{"compound": "(V, N)-codoped Pbcn HfO2 with 12.5% of the cations replaced by V and 6.25% of the anions by N", "system": "fully relaxed, single Hf28V4O60N4 SQS", "method": "r2SCAN+rVV10", "mean net Bader charge of V [e]": 2.22, "mean net Bader charge of Hf [e]": 2.73, "mean net Bader charge of O [e]": -1.34, "mean net Bader charge of N [e]": -1.21}
{"compound": "(V, N)-codoped Pbcn Hf0.5Zr0.5O2 with 6.25% of the cations replaced by V and 3.12% of the anions by N", "system": "fully relaxed, single Hf15Zr15V2O62N2 SQS", "method": "r2SCAN+rVV10", "mean net Bader charge of V [e]": 2.24, "mean net Bader charge of Hf [e]": 2.73, "mean net Bader charge of Zr [e]": 2.70, "mean net Bader charge of O [e]": -1.34, "mean net Bader charge of N [e]": -1.26}
{"compound": "tetragonal (P42/nmc) Hf0.5Zr0.5O2 with V on 12.5% of the cation sites and N on 6.25% of the anion sites", "system": "stress-free, one quasi-random Hf14Zr14V4O60N4 cell", "method": "r2SCAN+rVV10", "remark": "the tetragonal cell is distorted, and is tetragonal only on average", "mean net Bader charge of V [e]": 2.20, "mean net Bader charge of Hf [e]": 2.73, "mean net Bader charge of Zr [e]": 2.69, "mean net Bader charge of O [e]": -1.33, "mean net Bader charge of N [e]": -1.24}
{"compound": "vanadium-doped monoclinic ZrO2, S.G. P21/c, cation-site fractions 12.5% V and 3.12% compensating vacancies", "system": "fully relaxed, single Zr27V4O64 SQS", "method": "r2SCAN+rVV10", "mean net Bader charge of V [e]": 2.33, "mean net Bader charge of Zr [e]": 2.68, "mean net Bader charge of O [e]": -1.28}
{"compound": "antipolar Pbca phase of HfO2 with 3.12% cation-site V and 1.56% anion-site N substitution", "system": "fully relaxed, single Hf31VO63N SQS", "method": "r2SCAN+rVV10", "mean net Bader charge of V [e]": 2.17, "mean net Bader charge of Hf [e]": 2.73, "mean net Bader charge of O [e]": -1.36, "mean net Bader charge of N [e]": -1.16}